Simulation summary

TiSc5As6 (space group C2/m) / MACE-MPA-0 (machine-learned potential) (remark: without LO-TO splitting) / highest-frequency Γ mode without LO–TO splitting: 265 cm^-1
V2K2H3FCl4 (space group Fmmm) / PBEsol / density ρ: 2.612 g/cm^3 / mean distance to the closest neighbouring atom: 2.203 Å / lattice constant a: 7.264 Å / unit cell dimension b: 7.475 Å / lattice parameter c: 16.10 Å / average distance from F to its 2 nearest neighbors: 1.898 Å
Zn2HgSSe2 (space group P3m1), neutral S on the Se site (next to 1 Hg and 3 Zn), 24-atom supercell, elemental reference states / vdW-DF3-opt2 (remark: doubtful: it includes the strain energy of another functional's geometry) / formation energy: -0.2 eV
Cs2TeCl4Br2 (space group I4/mmm), (100) facet, 11.3 Å thick / rSCAN (remark: doubtful: it includes the strain energy of another functional's geometry) / surface energy per unit area: 0.1 J/m^2
antiperovskite SnSr3O (space group Pm-3m) / PBEsol / shear modulus (VRH average): 38.84 GPa / VRH Young's modulus: 92.06 GPa / c11: 96.47 GPa / c12: 24.82 GPa / c44: 41.00 GPa / Poisson's ratio (Voigt–Reuss–Hill average): 0.185
MoTiSe2Te2 (space group P3m1), Bi dopant on a Se site (next to 3 Ti), 1 in every 8 substituted / LDA / substitution energy E_sub: 2.2 eV
B6As5Sb (space group Pm), neutral B monovacancy (site 5 of 6), 48-atom supercell, elemental reference states / r2SCAN+D3(BJ)-ATM (remark: doubtful: it includes the strain energy of another functional's geometry) / formation energy: 2.2 eV
KVSe2 (space group P63/mmc), (11-20) surface, 3.5 Å film / r²SCAN (remark: doubtful: the cells may differ in a second way, such as a distortion that only some of them made, so their differences needn't come from the stated change) / surface energy per unit area: 0.2 J/m^2